Computed values

a-In–Ga–Zn–O with cation ratio In:Ga:Zn = 1:1:2, O atom (neighbours Ga at 1.86 Å (which has 4 O), Zn at 1.92 Å (4 O), In at 2.16 Å (6 O); 2.36 Å from the defect) at interstitial H (charge -1; as H on metal; nearest metals Zn at 1.6 Å, Ga at 1.8 Å, Zn at 2.9 Å, Ga at 3.0 Å and Ga at 3.3 Å) by r2SCAN (remark: not checked against measurements; a learned potential made the glass; usually not the lowest form at this charge; includes a lasting rearrangement of the glass; without the cell's charged background, about 0.2 eV higher per unit of positive charge; with the core hole its sign may differ) -> O 1s binding energy shift in the initial-state approximation, relative to the O mean in the pristine film -0.96 eV, O 1s binding energy shift in the initial-state approximation, relative to the same atom without the defect -1.43 eV
amorphous InGaZnO4, O atom (bonded to 1 In, 1 Ga and 2 Zn; 2.92 Å from the defect) at an O vacancy holding one H (charge -1; as H on metal; the missing O was bonded to 1 In, 2 Ga and 1 Zn; nearest metals Ga at 1.5 Å, Zn at 1.7 Å, In at 2.4 Å, Ga at 2.5 Å and Ga at 2.9 Å) by r2SCAN (remark: not checked against measurements; a learned potential made the glass; it may ionize in a larger cell; metals trap two of the electrons, and in HSE06 such forms are almost never as stable as charge +1; without the cell's charged background, about 0.2 eV higher per unit of positive charge; with the core hole its sign may differ) -> O 1s binding energy shift in the initial-state approximation, relative to the O mean in the pristine film 0.58 eV, O 1s binding energy shift in the initial-state approximation, relative to the same atom without the defect -0.01 eV
amorphous oxide of Ga and Zn in the atomic ratio 2:1, O atom (bonded to 2 Ga and 1 Zn; 3.54 Å from the defect) at interstitial H (charge +1; as a hydroxyl; nearest metals Ga at 2.4 Å, Zn at 2.5 Å, Zn at 2.6 Å, Ga at 2.7 Å and Ga at 3.0 Å) by r2SCAN (remark: not checked against measurements; a learned potential made the glass; includes a lasting rearrangement of the glass; without the cell's charged background, about 0.2 eV higher per unit of positive charge; with the core hole its sign may differ) -> O 1s binding energy shift in the initial-state approximation, relative to the O mean in the pristine film -0.90 eV, O 1s binding energy shift in the initial-state approximation, relative to the same atom without the defect -0.80 eV
amorphous oxide of In and Ga in the atomic ratio 3:1, O atom (bonded to 4 In; 3.61 Å from the defect) at an O vacancy (charge 0; the missing O was bonded to 3 In and 1 Ga; nearest metals In at 1.7 Å, In at 2.0 Å, Ga at 2.4 Å, In at 2.7 Å and In at 3.6 Å) by r2SCAN (remark: not checked against measurements; a learned potential made the glass; with the core hole its sign may differ) -> O 1s binding energy shift in the initial-state approximation, relative to the O mean in the pristine film 0.06 eV, O 1s binding energy shift in the initial-state approximation, relative to the same atom without the defect -0.03 eV
amorphous In-Ga oxide (In:Ga = 1:2), O atom (bonded to 1 In and 2 Ga; 3.71 Å from the defect) at an O vacancy holding one H (charge -1; as H on metal; the missing O was bonded to 1 In and 3 Ga; nearest metals Ga at 1.7 Å, Ga at 1.9 Å, Ga at 2.2 Å, In at 2.5 Å and Ga at 3.4 Å) by r2SCAN (remark: not checked against measurements; a learned potential made the glass; it may ionize in a larger cell; metals trap two of the electrons, and in HSE06 such forms are almost never as stable as charge +1; without the cell's charged background, about 0.2 eV higher per unit of positive charge; with the core hole its sign may differ) -> O 1s binding energy shift in the initial-state approximation, relative to the O mean in the pristine film 0.06 eV, O 1s binding energy shift in the initial-state approximation, relative to the same atom without the defect 0.09 eV
a-In–Ga–Zn–O with cation ratio In:Ga:Zn = 3:2:1, O atom (bonded to 2 In, 1 Ga and 1 Zn; to 1 In, 1 Ga and 1 Zn without the defect; 3.34 Å from the defect) at an O vacancy (charge +2; the missing O was bonded to 1 In and 2 Ga; nearest metals Ga at 1.7 Å, In at 2.3 Å, Ga at 2.9 Å, Ga at 3.0 Å and In at 3.5 Å) by r2SCAN (remark: not checked against measurements; a learned potential made the glass; without the cell's charged background, about 0.2 eV higher per unit of positive charge; with the core hole its sign may differ) -> O 1s binding energy shift in the initial-state approximation, relative to the O mean in the pristine film 0.37 eV, O 1s binding energy shift in the initial-state approximation, relative to the same atom without the defect -0.03 eV
amorphous oxide of Ga and Zn in the atomic ratio 1:5, O atom (bonded to 1 Ga and 3 Zn; 3.10 Å from the defect) at an O vacancy (charge 0; the missing O was bonded to 4 Zn; nearest metals Zn at 1.5 Å, Zn at 1.8 Å, Zn at 1.9 Å, Zn at 2.5 Å and Zn at 3.3 Å) by r2SCAN (remark: not checked against measurements; a learned potential made the glass; with the core hole its sign may differ) -> O 1s binding energy shift in the initial-state approximation, relative to the O mean in the pristine film 0.18 eV, O 1s binding energy shift in the initial-state approximation, relative to the same atom without the defect 0.04 eV
a-In–Ga–Zn–O with cation ratio In:Ga:Zn = 1:2:1, O atom (bonded to 1 In and 2 Ga; to 2 In and 2 Ga without the defect; 3.12 Å from the defect) at an O vacancy (charge +2; the missing O was bonded to 1 In, 1 Ga and 1 Zn; nearest metals Zn at 2.4 Å, Ga at 2.8 Å, In at 2.9 Å, Ga at 3.1 Å and Ga at 3.2 Å) by r2SCAN (remark: not checked against measurements; a learned potential made the glass; without the cell's charged background, about 0.2 eV higher per unit of positive charge; with the core hole its sign may differ) -> O 1s binding energy shift in the initial-state approximation, relative to the O mean in the pristine film 0.09 eV, O 1s binding energy shift in the initial-state approximation, relative to the same atom without the defect -0.11 eV
a-In–Ga–Zn–O with cation ratio In:Ga:Zn = 2:1:3, O atom (bonded to 1 In and 3 Zn; 2.78 Å from the defect) at interstitial H (charge -1; as a hydroxyl; nearest metals Zn at 2.3 Å, Zn at 2.4 Å, Ga at 2.7 Å, Zn at 2.9 Å and Ga at 3.0 Å) by r2SCAN (remark: not checked against measurements; a learned potential made the glass; it may ionize in a larger cell; metals trap two of the electrons, and in HSE06 such forms are almost never as stable as charge +1; without the cell's charged background, about 0.2 eV higher per unit of positive charge; with the core hole its sign may differ) -> O 1s binding energy shift in the initial-state approximation, relative to the O mean in the pristine film -0.20 eV, O 1s binding energy shift in the initial-state approximation, relative to the same atom without the defect -0.25 eV
amorphous oxide of Ga and Zn in the atomic ratio 5:1, O atom (bonded to 2 Ga and 1 Zn; to 3 Ga and 1 Zn without the defect; 2.38 Å from the defect) at an O vacancy (charge +2; the missing O was bonded to 3 Ga; nearest metals Ga at 2.2 Å, Ga at 2.4 Å, Ga at 2.5 Å, Ga at 2.5 Å and Ga at 2.8 Å) by r2SCAN (remark: not checked against measurements; a learned potential made the glass; includes a lasting rearrangement of the glass; without the cell's charged background, about 0.2 eV higher per unit of positive charge; with the core hole its sign may differ) -> O 1s binding energy shift in the initial-state approximation, relative to the O mean in the pristine film -0.10 eV, O 1s binding energy shift in the initial-state approximation, relative to the same atom without the defect 0.00 eV
amorphous oxide of In and Zn in the atomic ratio 5:1, O atom (bonded to 4 In; 3.61 Å from the defect) at an O vacancy holding two H (charge +2; as one H on metal and a hydroxyl; the missing O was bonded to 3 In; nearest metals In at 2.0 Å, In at 2.3 Å, In at 2.7 Å, Zn at 2.8 Å and In at 3.5 Å) by r2SCAN (remark: not checked against measurements; a learned potential made the glass; without the cell's charged background, about 0.2 eV higher per unit of positive charge; with the core hole its sign may differ) -> O 1s binding energy shift in the initial-state approximation, relative to the O mean in the pristine film 0.00 eV, O 1s binding energy shift in the initial-state approximation, relative to the same atom without the defect -0.02 eV
amorphous oxide of In and Zn in the atomic ratio 1:3, O atom (bonded to 2 In and 2 Zn; 2.58 Å from the defect) at an O vacancy holding one H (charge -1; as H on metal; the missing O was bonded to 2 In and 2 Zn; nearest metals Zn at 1.9 Å, In at 1.9 Å, Zn at 2.1 Å, In at 2.4 Å and Zn at 2.7 Å) by r2SCAN (remark: not checked against measurements; a learned potential made the glass; it may ionize in a larger cell; metals trap two of the electrons, and in HSE06 such forms are almost never as stable as charge +1; without the cell's charged background, about 0.2 eV higher per unit of positive charge; with the core hole its sign may differ) -> O 1s binding energy shift in the initial-state approximation, relative to the O mean in the pristine film 0.06 eV, O 1s binding energy shift in the initial-state approximation, relative to the same atom without the defect 0.01 eV
a-In–Ga–Zn–O with cation ratio In:Ga:Zn = 4:1:1, O atom (bonded to 4 In; 2.86 Å from the defect) at an O vacancy (charge +2; the missing O was bonded to 2 In and 1 Zn; nearest metals Zn at 1.9 Å, In at 1.9 Å, In at 2.3 Å, In at 3.1 Å and In at 3.2 Å) by r2SCAN (remark: not checked against measurements; a learned potential made the glass; without the cell's charged background, about 0.2 eV higher per unit of positive charge; with the core hole its sign may differ) -> O 1s binding energy shift in the initial-state approximation, relative to the O mean in the pristine film 0.55 eV, O 1s binding energy shift in the initial-state approximation, relative to the same atom without the defect 0.15 eV
amorphous In-Ga-Zn oxide (In:Ga:Zn = 3:1:1), O atom (bonded to 3 In and 1 Ga; 2.59 Å from the defect) at an O vacancy with one H 2.8 Å away (charge -1; as H on metal; the missing O was bonded to 3 In and 1 Ga; the metals nearest to the vacant site are Ga at 1.4 Å, In at 2.0 Å, In at 2.5 Å, In at 3.6 Å and Ga at 3.9 Å) by r2SCAN (remark: not checked against measurements; a learned potential made the glass; metals trap two of the electrons, and in HSE06 such forms are almost never as stable as charge +1; without the cell's charged background, about 0.2 eV higher per unit of positive charge; with the core hole its sign may differ) -> O 1s binding energy shift in the initial-state approximation, relative to the O mean in the pristine film 0.78 eV, O 1s binding energy shift in the initial-state approximation, relative to the same atom without the defect -0.01 eV
amorphous In-Ga-Zn oxide (In:Ga:Zn = 1:4:1), O atom (bonded to 3 Ga; 3.34 Å from the defect) at an O vacancy holding one H (charge +1; as H on metal; the missing O was bonded to 1 In, 1 Ga and 1 Zn; nearest metals Ga at 1.9 Å, In at 2.2 Å, Zn at 2.2 Å, Ga at 3.4 Å and Ga at 3.6 Å) by r2SCAN (remark: not checked against measurements; a learned potential made the glass; without the cell's charged background, about 0.2 eV higher per unit of positive charge; with the core hole its sign may differ) -> O 1s binding energy shift in the initial-state approximation, relative to the O mean in the pristine film -0.28 eV, O 1s binding energy shift in the initial-state approximation, relative to the same atom without the defect 0.02 eV
amorphous In-Zn oxide (In:Zn = 1:2), O atom (bonded to 2 In and 2 Zn; 3.29 Å from the defect) at an O vacancy (charge 0; the missing O was bonded to 2 In and 2 Zn; nearest metals In at 1.7 Å, Zn at 2.1 Å, Zn at 2.4 Å, In at 2.6 Å and Zn at 3.2 Å) by r2SCAN (remark: not checked against measurements; a learned potential made the glass; it may ionize in a larger cell; with the core hole its sign may differ) -> O 1s binding energy shift in the initial-state approximation, relative to the O mean in the pristine film 0.00 eV, O 1s binding energy shift in the initial-state approximation, relative to the same atom without the defect 0.14 eV
amorphous oxide of In and Zn in the atomic ratio 1:1, O atom (bonded to 4 In; 3.29 Å from the defect) at an O vacancy with one H 2.0 Å away (charge -1; as H on metal; the missing O was bonded to 3 In and 1 Zn; the metals nearest to the vacant site are Zn at 1.5 Å, In at 2.0 Å, In at 2.3 Å, In at 2.8 Å and In at 3.0 Å) by r2SCAN (remark: not checked against measurements; a learned potential made the glass; it may ionize in a larger cell; metals trap two of the electrons, and in HSE06 such forms are almost never as stable as charge +1; without the cell's charged background, about 0.2 eV higher per unit of positive charge; with the core hole its sign may differ) -> O 1s binding energy shift in the initial-state approximation, relative to the O mean in the pristine film 0.30 eV, O 1s binding energy shift in the initial-state approximation, relative to the same atom without the defect 0.04 eV
amorphous In-Ga oxide (In:Ga = 1:1), O atom (bonded to 2 In and 1 Ga; 3.00 Å from the defect) at an O vacancy with one H 3.0 Å away (charge +1; as H on metal; the missing O was bonded to 2 In and 2 Ga; the metals nearest to the vacant site are In at 2.2 Å, Ga at 2.4 Å, Ga at 2.4 Å, In at 2.8 Å and Ga at 3.4 Å) by r2SCAN (remark: not checked against measurements; a learned potential made the glass; without the cell's charged background, about 0.2 eV higher per unit of positive charge; with the core hole its sign may differ) -> O 1s binding energy shift in the initial-state approximation, relative to the O mean in the pristine film -0.27 eV, O 1s binding energy shift in the initial-state approximation, relative to the same atom without the defect 0.18 eV
amorphous oxide of In and Ga in the atomic ratio 1:5, O atom (bonded to 1 In and 2 Ga; 3.23 Å from the defect) at an O vacancy (charge 0; the missing O was bonded to 3 Ga; nearest metals Ga at 1.5 Å, Ga at 1.8 Å, Ga at 2.4 Å, Ga at 2.9 Å and In at 3.6 Å) by r2SCAN (remark: not checked against measurements; a learned potential made the glass; with the core hole its sign may differ) -> O 1s binding energy shift in the initial-state approximation, relative to the O mean in the pristine film -0.68 eV, O 1s binding energy shift in the initial-state approximation, relative to the same atom without the defect -0.04 eV
amorphous oxide of Ga and Zn in the atomic ratio 1:1, O atom (bonded to 2 Ga and 2 Zn; 3.38 Å from the defect) at an O vacancy holding two H (charge +2; as one H on metal and a hydroxyl; the missing O was bonded to 2 Ga and 1 Zn; nearest metals Ga at 1.5 Å, Zn at 2.4 Å, Ga at 2.5 Å, Zn at 3.1 Å and Zn at 3.3 Å) by r2SCAN (remark: not checked against measurements; a learned potential made the glass; without the cell's charged background, about 0.2 eV higher per unit of positive charge; with the core hole its sign may differ) -> O 1s binding energy shift in the initial-state approximation, relative to the O mean in the pristine film 0.27 eV, O 1s binding energy shift in the initial-state approximation, relative to the same atom without the defect 0.21 eV
amorphous In-Ga-Zn oxide (In:Ga:Zn = 4:2:3), O atom (bonded to 2 In, 1 Ga and 1 Zn; 2.94 Å from the defect) at an O vacancy holding one H (charge -1; as H on metal; the missing O was bonded to 1 In, 1 Ga and 1 Zn; nearest metals Ga at 1.8 Å, Zn at 2.5 Å, In at 2.6 Å, Zn at 3.0 Å and In at 3.5 Å) by r2SCAN (remark: not checked against measurements; a learned potential made the glass; it may ionize in a larger cell; metals trap two of the electrons, and in HSE06 such forms are almost never as stable as charge +1; without the cell's charged background, about 0.2 eV higher per unit of positive charge; with the core hole its sign may differ) -> O 1s binding energy shift in the initial-state approximation, relative to the O mean in the pristine film 0.14 eV, O 1s binding energy shift in the initial-state approximation, relative to the same atom without the defect -0.05 eV
a-In–Ga–Zn–O with cation ratio In:Ga:Zn = 1:3:6, O atom (bonded to 1 In, 1 Ga and 1 Zn; 2.91 Å from the defect) at interstitial H (charge -1; as H on metal; nearest metals Ga at 1.6 Å, Ga at 2.0 Å, Ga at 2.9 Å, In at 3.0 Å and Zn at 3.3 Å) by r2SCAN (remark: not checked against measurements; a learned potential made the glass; usually not the lowest form at this charge; without the cell's charged background, about 0.2 eV higher per unit of positive charge; with the core hole its sign may differ) -> O 1s binding energy shift in the initial-state approximation, relative to the O mean in the pristine film -0.41 eV, O 1s binding energy shift in the initial-state approximation, relative to the same atom without the defect -0.07 eV
a-In–Ga–Zn–O with cation ratio In:Ga:Zn = 2:1:2, O atom (of a hydroxyl; neighbours Zn at 2.03 Å (which has 4 O), In at 2.08 Å (5 O); H at 0.973 Å; 0.97 Å from the defect) at an O vacancy holding two H (charge +2; as one H on metal and a hydroxyl; the missing O was bonded to 2 In and 1 Zn; nearest metals In at 1.8 Å, Zn at 2.5 Å, Zn at 2.7 Å, In at 2.8 Å and Zn at 3.2 Å) by r2SCAN (remark: not checked against measurements; a learned potential made the glass; the structure isn't a minimum in HSE06; includes a lasting rearrangement of the glass; without the cell's charged background, about 0.2 eV higher per unit of positive charge; with the core hole its sign may differ) -> O 1s binding energy shift in the initial-state approximation, relative to the O mean in the pristine film 0.73 eV, O 1s binding energy shift in the initial-state approximation, relative to the same atom without the defect 1.23 eV
amorphous Ga-Zn oxide (Ga:Zn = 1:2), O atom (bonded to 4 Zn; 3.03 Å from the defect) at interstitial H (charge -1; as H on metal; nearest metals Zn at 1.7 Å, Ga at 1.7 Å, Zn at 2.7 Å, Zn at 3.0 Å and Zn at 3.1 Å) by r2SCAN (remark: not checked against measurements; a learned potential made the glass; usually not the lowest form at this charge; without the cell's charged background, about 0.2 eV higher per unit of positive charge; with the core hole its sign may differ) -> O 1s binding energy shift in the initial-state approximation, relative to the O mean in the pristine film -0.42 eV, O 1s binding energy shift in the initial-state approximation, relative to the same atom without the defect 0.38 eV